At the r2SCAN+SOC level, VMo3B4 (space group Pm) shows a D(E) averaged from about 0.4 eV below to about 0.4 eV above EF of 0.476 states/eV per atom. At the DFT-r2SCAN level, HfTi3CN2 (space group P1) (uniaxially strained by -2.4% along [100], zero transverse strain) shows a D(E) averaged from about 0.4 eV below to about 0.4 eV above EF of 0.323 states/eV per atom, an elastic strain energy of 8.769 meV/atom and a uniaxial tensile stress (negative in compression) of -10.34 GPa.